First-principles data

formula, case, functional, remark, co-adsorption energy of the two reactant molecules (negative if bound) [eV], reaction energy from separated reactants to separated products [eV], adsorbed product complex energy with respect to the isolated reactants [eV], total desorption energy of the two gaseous products [eV]
amorphous SiO2 surface with a coverage of 4.1 OH/nm², "etch step (*O)Si(OH)3 + H2O(g) + H2O(g) → *OH + H2O(g) + Si(OH)4(g) (H2O breaking the last Si-O back bond, with a second H2O as the proton's relay; once the site has reacted with 2 H2O), at the Si that starts bonded to O at 1.62, O at 1.63, O at 1.63 and O at 1.63 Å, whose 1.63 Å bond breaks, 1.45 nm² cell", HSE06-D3(BJ)//r2SCAN+rVV10 with a ωB97M-V cluster correction, "not checked against measurements; one patch of a glass that a learned potential made; one site of one small amorphous model; the surface is metastable, as it has a lower form", -1.32, 0.80, -0.86, 1.66